Q: What does PBEsol give for the band of the bend of CH bonded to two C and Hf (mixed with the C-C stretch of CH bonded to two C and Hf; the highest in wavenumber of 6 such; 2 modes per cell) at the reacting site after the step O-H* + O-Hf(C5H5)(NMe2)2* → (O)2Hf(C5H5)(NMe2)* + HNMe2 (earlier: HfCp(NMe2)3 binds at O-H and loses NMe2 as HNMe2) on a-SiO₂ surface at a coverage of 4.1 OH/nm² (cell covering 1.5 square nanometres) (remark: such values missed their lab check in r2SCAN+rVV10; one small patch, and a learned potential made the glass; the product may have lower forms)?
A: The harmonic wavenumber (intensity-weighted mean) is 1427 cm-1.

Task: estimate the rev-vdW-DF2 result for the band of the bend of SiH bonded to three Si (2 modes per cell) at the reacting site after the step O-H* + HfCl4 → O-HfCl3* + HCl on (2×1)-reconstructed Si(100) surface with each dimer capped by one OH and one H and all OH on the same side of the row (cell covering 1.2 square nanometres) (remark: the product may have lower forms).
Answer: harmonic wavenumber (intensity-weighted mean) 587 cm-1

Q: What does PBEsol give for the band of the N-H stretch of weakly hydrogen-bonded NH bonded to two Si (one mode per cell) at the reacting site after the step N-H* + Si(nPr)Cl3 → N-Si(nPr)Cl2* + HCl on β-Si3N4(0001) with 6.0 NH2 and 6.0 NH per nm² (1.5 nm² cell) (remark: such values missed their lab check in r2SCAN+rVV10; the product may have lower forms)?
A: The harmonic wavenumber is 3305 cm-1.

Q: What does r2SCAN+rVV10 give for the band of the bend of CH bonded to two C (the 4th highest in wavenumber of 9 such; 2 modes per cell) at the reacting site after the step OH* + aniline → NHPh* + H2O on hydroxylated monoclinic HfO₂(-111) slab carrying 2.3 bridging and 2.3 terminal OH groups per square nanometer (cell covering 1.3 square nanometres) (remark: such values missed their lab check in r2SCAN+rVV10; the product may have lower forms)?
A: The harmonic wavenumber (intensity-weighted mean) is 1189 cm-1.